First-principles data

Calculations on tetragonal CuIrW (space group P4/nmm, tetragonal) with PET-OMat-S (machine-learned potential) yield a bulk modulus of 223 GPa. Calculations on hexagonal GaInS3 (space group P63/mmc, hexagonal) with vdW-DF3-opt2 yield a bulk modulus of 75 GPa. With GGA-PBEsol, we obtain for tetragonal AlHfPd2 (space group P4/mmm, tetragonal) a bulk modulus of 167 GPa. With GGA-PBEsol, we obtain for tetragonal CaNRu (space group P42/mmc, tetragonal) a bulk modulus of 129 GPa. Calculations on triclinic Co7RhTa4 (space group P-1, triclinic) with SevenNet-0 (machine-learned potential) yield a bulk modulus of 211 GPa. With PET-OMat-S (machine-learned potential), we obtain for Ag4Sn2S2TeSe3 (space group P1) a bulk modulus of 42 GPa. Calculations on monoclinic Br4Cs3Fr3H2 (space group C2/m, monoclinic) with PET-MAD-S 1.6 (machine-learned potential) yield a bulk modulus of 9 GPa. Calculations on SrSc2ZrO6 (space group P-3m1) with r²SCAN yield a bulk modulus of 152 GPa. With GGA-PBEsol, we obtain for LuCoF6 (space group R-3) a bulk modulus of 10 GPa. With MACE-MPA-0 (machine-learned potential), we obtain for orthorhombic LaSi2Y (space group Pmc21, orthorhombic) a bulk modulus of 71 GPa. With PET-MAD-S 1.6+D3(BJ) (machine-learned potential), we obtain for rhombohedral Cl6CsInK2 (space group R3, rhombohedral) a bulk modulus of 17 GPa. Calculations on monoclinic CoMnNi3 (space group Cm, monoclinic) with MEAM (force field) yield a bulk modulus of 185 GPa. Calculations on In2GaAl2Sb5 (space group I-4m2) with GGA-PBEsol yield a bulk modulus of 49 GPa. With HSE06, we obtain for tetragonal Ag2GeLaSi (space group I4mm, tetragonal) a bulk modulus of 90 GPa. With rVV10, we obtain for monoclinic HfSe2Te2Zr (space group P2/m, monoclinic) a bulk modulus of 31 GPa. Calculations on triclinic AsBi3F4O4 (space group P1, triclinic) with rVV10 yield a bulk modulus of 31 GPa. Calculations on rhombohedral AlBiF6 (space group R-3, rhombohedral) with vdW-DF3-opt2 (remark: doubtful: it relaxed to a cell whose proportions differ from the given one's by over 8%) yield a bulk modulus of 28 GPa. Calculations on tetragonal CCu2Ru2Y (space group P4/mmm, tetragonal) with SevenNet-0 (machine-learned potential) yield a bulk modulus of 157 GPa. With LDA, we obtain for Pb4GeSn3 (space group Cmm2) a bulk modulus of 41 GPa. Calculations on tetragonal Al5Rh4Ru (space group P4/m, tetragonal) with MACE-MPA-0 (machine-learned potential) yield a bulk modulus of 206 GPa. Calculations on tetragonal BiBrCa3Cl2 (space group P4/mmm, tetragonal) with GAM yield a bulk modulus of 28 GPa. With PET-OMAD-S (machine-learned potential), we obtain for In4Ga2P3As3 (space group P3m1) a bulk modulus of 61 GPa. Calculations on tetragonal Al2CuZr (space group P4/mmm, tetragonal) with HISS yield a bulk modulus of 117 GPa. Calculations on tetragonal O5SiV2 (space group I41/amd, tetragonal) with MACE-MPA-0 (machine-learned potential) yield a bulk modulus of 168 GPa. Calculations on cubic Ir7V (space group Fm-3m, cubic) with GGA-PBEsol yield a bulk modulus of 371 GPa. Calculations on trigonal Hg4STe5Zn2 (space group P3m1, trigonal) with Stillinger-Weber (force field) yield a bulk modulus of 49 GPa. With GGA-PBEsol, we obtain for tetragonal AlC2Ta (space group P4/mmm, tetragonal) a bulk modulus of 272 GPa. Calculations on ZrNiCu (space group I4mm) with MACE-MPA-0 (machine-learned potential) yield a bulk modulus of 130 GPa. With GGA-PBEsol, we obtain for tetragonal Na5PS (space group P4/mmm, tetragonal) a bulk modulus of 29 GPa. Calculations on monoclinic AlNaSSe (space group C2, monoclinic) with GGA-PBEsol yield a bulk modulus of 22 GPa. Calculations on tetragonal BaCa2CuSr (space group P4/mmm, tetragonal) with GGA-PBEsol yield a bulk modulus of 20 GPa. Calculations on trigonal BaLi2Sb2Sr (space group P-3m1, trigonal) with GGA-PBEsol yield a bulk modulus of 34 GPa.